First-principles data

formula, space group, system, theory, remark, result
C8H19AlCl2N2, P2_1, -, HSE06+D3, -, calculated smallest valence-to-conduction band gap at the same k-point 5.456 eV
Al4InN2P3, R3m, "(0001) biaxial strain, ε = -1%", HSE, -, calculated smallest valence-to-conduction band gap at the same k-point 0.564 eV; strain energy per atom 2.395 meV/atom; mean in-plane stress σ∥ (positive = tensile) -2.265 GPa
AlIn5N6, P3m1, -, optB88-vdW, doubtful: the gap is so narrow that the bands may be crossed or inverted, calculated smallest valence-to-conduction band gap at the same k-point 0.032 eV
YOI, R-3m, -, r2SCAN+rVV10, -, calculated smallest valence-to-conduction band gap at the same k-point 2.730 eV
C22H18Cl2N2Pd, P-1, pressurized to 2 GPa, MN15, -, calculated smallest valence-to-conduction band gap at the same k-point 5.538 eV
CuKRb2Cs2Sb2, R-3m, -, OFR2, -, calculated smallest valence-to-conduction band gap at the same k-point 1.023 eV
TiSi2-type Al2Ru, -, "ε_[010] = +1.2%, uniaxial", HSE, -, calculated smallest valence-to-conduction band gap at the same k-point 1.727 eV; strain energy per atom 1.888 meV/atom; tension-positive uniaxial stress 3.666 GPa
OF2, Pnma, pressurized to 2 GPa, HSE06+D3(BJ), -, calculated smallest valence-to-conduction band gap at the same k-point 5.261 eV
AlBrI2, P-1, at 4 GPa, HSE06+D3, -, calculated smallest valence-to-conduction band gap at the same k-point 3.641 eV
C6H8O2, C2/c, at 8 GPa, B3LYP, -, calculated smallest valence-to-conduction band gap at the same k-point 3.671 eV
CaS2C2O6Br6, R-3, -, SOGGA, -, calculated smallest valence-to-conduction band gap at the same k-point 3.151 eV
BiLaZn2O6, R-3, "+5.4% shear, axes [11-20] and [1-100]", HSE, -, calculated smallest valence-to-conduction band gap at the same k-point 3.379 eV; strain energy per atom 7.834 meV/atom; stress in shear 3.272 GPa